| Formula | Symmetry | System | Functional | Result |
|---|---|---|---|---|
| La5Pb3Se | P63/mcm | - | r²SCAN | unit-cell edge length a 9.718 Å; c-axis lattice parameter 7.231 Å |
| B₇N₅P₂ | R3m, no. 160 | Si replacing B (site 5 of 7), dopant: Si, 3.57% | PBEsol | unit-cell edge length a 2.692 Å; c-axis lattice parameter 49.34 Å; mean shortest interatomic distance from the doping site 1.778 Å; relative change in mean atomic volume 0.535 % |
| Cu₈Zn₄Sn₄SeS₁₅ | Cm, no. 8 | - | HSE06 | unit-cell edge length a 12.71 Å; b-axis lattice constant 15.35 Å; c-axis lattice parameter 9.235 Å |
| K-Li-Ac-Bi compound KLi₂AcBi₂ | P3̄m1, no. 164 | - | r²SCAN | unit-cell edge length a 4.917 Å; c-axis lattice parameter 9.186 Å |